{"formula": "reaction Ru(Me-amd)2(CO)* → Ru(Me-amd)2* + CO* on Ru(0001)", "case": "Me-amd: N,N'-dimethylacetamidinate", "xc": "rev-vdW-DF2", "remark": "an earlier saddle may be higher", "breaking Ru-O bond distance at the TS [angstrom]": 2.47, "transition-state imaginary-mode wavenumber with immobile slab atoms, sign dropped [cm⁻¹]": 130, "net QTAIM charge on the adsorbate in the transition state [e]": -0.67, "ZPE correction to Ea,fwd [eV]": -0.03}